Simulation summary

harmonic transition-state theory on optB88-vdW//rev-vdW-DF2 gives the reaction RuO4* → RuO3* + O* on Ru(10-15) precovered with 8.9 O per nm² (1.35 nm² cell) (remark: the same calculation in rev-vdW-DF2 missed its lab check on clean surfaces' barriers; the barrier may be too high, as the path starts above the reactants' lowest state; the layer rearranges into a higher form than its reference, and a lower one may exist; the search may have missed a lower arrangement of the layer; the saddle is mainly another motion than the bond's breaking; may be too fast, as any rise to the separated fragments isn't counted) a log10 of the probability of reaction per impinging gas molecule at 300 °C, provided the layer does not block it of 0.0.

harmonic transition-state theory on optB88-vdW//rev-vdW-DF2 gives the reaction Mo(CH2CHCH2)Cp(CO)2* → Mo(CH2CHCH2)(CO)2* + (Cp)* on Mo(110) precovered with 2.9 CH2CHCH2 per nm² (1.75 nm² surface supercell) (remark: the same calculation in rev-vdW-DF2 missed its lab check on clean surfaces' barriers; the layer rearranges into a higher form than its reference, and a lower one may exist; the search may have missed a lower arrangement of the layer; a lower path may have been missed; only an estimate, as no saddle converged; may be too fast, as any rise to the separated fragments isn't counted; DFT didn't follow the whole path) a log10 of the probability of reaction per impinging gas molecule at 300 °C, provided the layer does not block it of -8.1.

harmonic transition-state theory on RPBE//rev-vdW-DF2 predicts that the dissociation step Mo(CO)₆(a) → Mo(CO)₅(a) + CO(a) on the Si-terminated (10-11) slab of hexagonal MoSi₂ has a log10 of the reaction probability per gas-surface collision at 300 °C of -19.1.

harmonic transition-state theory on RPBE//rev-vdW-DF2 gives the elementary step BH₃* → BH₂* + H* on B-covered Rh(111) with 23.8 preadsorbed B atoms per nm² (1.01 nm² surface supercell) (remark: the layer has a lower arrangement that the search missed; the surface itself rearranges; counts from the reactant's rearranged layer; the top may be too high, as its layer is in a higher form than the reactant's) a log10 of the reaction probability per gas-surface collision at 300 °C of 0.0.

harmonic transition-state theory on RPBE//rev-vdW-DF2 gives the reaction RhH(PF3)4* → RhH(PF3)3* + PF3* on Si-terminated MnP-type RhSi(011) (axes b < a < c) precovered with 5.1 I per nm² (1.58 nm² surface supercell) (remark: the layer rearranges into a higher form than its reference, and a lower one may exist; the search may have missed a lower arrangement of the layer; may be too fast, as any rise to the separated fragments isn't counted) a log10 of the probability of reaction per impinging gas molecule at 300 °C, provided the layer does not block it of -28.7.

harmonic transition-state theory on rev-vdW-DF2 gives N₂H₄* → 2 NH₂* on NH-precovered Ir(111) (3.9 NH/nm²) (1.03 nm² surface supercell) (remark: this method missed its lab check on clean surfaces' barriers; the layer has a lower arrangement that the search missed; the search may have missed a lower arrangement of the layer; any barrier to entering the layer is left out) a log10 of the probability of reaction per impinging gas molecule at 300 °C, provided the layer does not block it of 0.0.

harmonic transition-state theory on r2SCAN+rVV10//rev-vdW-DF2 predicts that the reaction Cu(dmap)2* → Cu(dmap)* + dmap* on Al-terminated θ-CuAl2(001) precovered with 15.9 Al per nm² (1.83 nm² cell, dmap: 1-dimethylamino-2-propoxide) (remark: the same calculation in rev-vdW-DF2 missed its lab check on clean surfaces' barriers; the surface itself rearranges; may be too fast, as any rise to the separated fragments isn't counted) has a log10 of the reaction probability per gas-surface collision at 300 °C of 0.0.